DFT results

* BaCoP$_{2}$Ru (I$\bar{4}$m2, #119): DFT (r2SCAN) nearest neighbours (Co–P) 2.26 Å, nearest neighbours (Ru–P) 2.26 Å, nearest neighbours (Ba–P) 3.37 Å
* Ag5Zn (P-62m): DFT (r2SCAN) nearest neighbours (Ag–Ag) 2.82 Å, nearest neighbours (Ag–Zn) 2.85 Å
* C$_{14}$H$_{10}$CuN$_{2}$O$_{8}$ (P$\bar{1}$, #2): r²SCAN+rVV10 nearest neighbours (N–H) 1.04 Å, nearest neighbours (H–C) 1.08 Å, nearest neighbours (C–O) 1.23 Å, nearest neighbours (C–C) 1.38 Å, nearest neighbours (Cu–O) 1.92 Å
* Rb2LiAlF6 (R-3m): DFT (r2SCAN) nearest neighbours (Al–F) 1.81 Å, nearest neighbours (Li–F) 2.05 Å, nearest neighbours (Rb–F) 2.86 Å
* Fe10OF19 (Amm2): r²SCAN+U nearest neighbours (Fe–O) 1.82 Å, nearest neighbours (Fe–F) 1.99 Å
* ordered Rb$_{0.5}$Na$_{0.5}$InI$_{4}$ (P$\bar{3}$, #147): r²SCAN+rVV10 nearest neighbours (In–I) 2.72 Å, nearest neighbours (Na–I) 3.13 Å, nearest neighbours (Rb–I) 4.26 Å
* Mn3Cr3W2O16 (P1): r²SCAN+U nearest neighbours (W–O) 1.84 Å, nearest neighbours (Mn–O) 1.86 Å, nearest neighbours (Cr–O) 1.94 Å
* Ca4ErO10B3 (Cm): DFT (r2SCAN) nearest neighbours (B–O) 1.37 Å, nearest neighbours (Er–O) 2.20 Å, nearest neighbours (Ca–O) 2.30 Å
* Na3ReO5 (P3121): DFT (r2SCAN) nearest neighbours (Re–O) 1.77 Å, nearest neighbours (Na–O) 2.30 Å
* C$_{7}$H$_{11}$Cl$_{4}$N$_{2}$Sb (C2/c, #15): r²SCAN+rVV10 nearest neighbours (N–H) 1.02 Å, nearest neighbours (H–C) 1.08 Å, nearest neighbours (N–C) 1.34 Å, nearest neighbours (Sb–Cl) 2.46 Å
* GaMg$_{4}$Pd$_{5}$ (P4/mmm, #123): DFT (r2SCAN) nearest neighbours (Pd–Ga) 2.62 Å, nearest neighbours (Mg–Pd) 2.73 Å
* Ba2PtBi6 (P-3m1): r²SCAN+rVV10 nearest neighbours (Pt–Bi) 2.83 Å, nearest neighbours (Ba–Bi) 3.66 Å
* Co$_{3}$Fe (P2$_{1}$/m, #11): DFT (r2SCAN) nearest neighbours (Co–Co) 2.42 Å, nearest neighbours (Fe–Co) 2.42 Å
* Br$_{6}$CrHo (C2, #5): r²SCAN+U+rVV10 nearest neighbours (Cr–Br) 2.52 Å, nearest neighbours (Ho–Br) 2.76 Å
* RhTaTi$_{3}$ (C2/m, #12): DFT (r2SCAN) nearest neighbours (Ti–Rh) 2.64 Å, nearest neighbours (Ti–Ta) 2.79 Å
* AgAuGa$_{2}$Se$_{4}$ (I$\bar{4}$, #82): r²SCAN+rVV10 nearest neighbours (Ga–Se) 2.42 Å, nearest neighbours (Au–Se) 2.60 Å, nearest neighbours (Ag–Se) 2.62 Å
* AmO$_{3}$Zr (Pnma, #62): DFT (r2SCAN) nearest neighbours (Zr–O) 2.12 Å, nearest neighbours (Am–O) 2.47 Å
* B$_{2}$PuTc (Pnma, #62): DFT (r2SCAN) nearest neighbours (B–B) 1.79 Å, nearest neighbours (Tc–B) 2.27 Å, nearest neighbours (Pu–B) 2.65 Å
* Co$_{2}$NiTi$_{6}$ (Fmmm, #69): DFT (r2SCAN) nearest neighbours (Ti–Co) 2.59 Å, nearest neighbours (Ti–Ni) 2.60 Å
* silver chromium disulfide (AgCrS$_{2}$) (P6$_{3}$/mmc, #194): DFT (r2SCAN) nearest neighbours (Ag–S) 2.36 Å, nearest neighbours (Cr–S) 2.40 Å
* C$_{14}$H$_{14}$IN$_{3}$ (P$\bar{1}$, #2): r²SCAN+rVV10 nearest neighbours (C–H) 1.08 Å, nearest neighbours (C–N) 1.33 Å, nearest neighbours (C–C) 1.37 Å, nearest neighbours (H–I) 2.94 Å
* Ga$_{2}$HgSTe$_{3}$ (P1, #1): r²SCAN+rVV10 nearest neighbours (Ga–S) 2.30 Å, nearest neighbours (Ga–Te) 2.62 Å, nearest neighbours (Hg–S) 2.65 Å
* Ir$_{2}$Nb$_{3}$Se$_{10}$ (P$\bar{1}$, #2): r²SCAN+rVV10 nearest neighbours (Nb–Se) 2.48 Å, nearest neighbours (Ir–Se) 2.50 Å
* silver(I) tellurate (Ag$_{2}$TeO$_{4}$) (Fddd, #70): DFT (r2SCAN) nearest neighbours (Te–O) 1.83 Å, nearest neighbours (Ag–O) 2.30 Å